DFT results

| formula | symmetry | system | method | remark | result |
|---|---|---|---|---|---|
| AgCs2F5 | P4/mmm | - | SevenNet-l3i5 (machine-learned potential) | doubtful: it relaxed to a cell whose proportions differ from the given one's by over 8% | bulk elastic modulus 15 GPa |
| Hg2Zn2MgS3Se2 | C2 | - | N12 | doubtful: it includes the strain energy of another functional's geometry | excess enthalpy over a mechanical mixture of I-4m2 MgZn4S3Se2 and I-4m2 MgHg4S3Se2 4.067 meV per atom |
| Ga6ScLa | P4/mmm | Zn dopant on a Ga site (ZnGa) (next to 8 Ga, 2 La and 2 Sc), site fraction 1/24 | PBEsol | - | substitutional energy 0.37 eV |
| In2Cd2O5 | R3m | - | PBEsol | - | bulk elastic modulus 132 GPa |
| RhScLiSb | F-43m | neutral Rh-on-Li antisite defect (RhLi), 64-site supercell | N12-SX | - | net spin magnetization integrated over the cell 2 Bohr magnetons; largest local spin magnetic moment μ_spin 0.928 Bohr magnetons |
| ordered Mg2In2.5Ga0.5 | P4/mmm | Cd dopant on a Ga site (CdGa), site fraction 1/4 | PBEsol | - | near-Fermi-level density of states (DOS, window half-width ≈ 0.4 eV) 0.376 states/eV per atom |
| MnAgSe2 | P-3m1 | (11-20)-oriented surface, t_film = 5.6 Å | PBEsol | - | vacuum work function 5.13 eV |
| Rb2PdBr4Cl2 | I4/mmm | (101) surface, 5.9 Å film | PBEsol | - | IP 6.14 eV |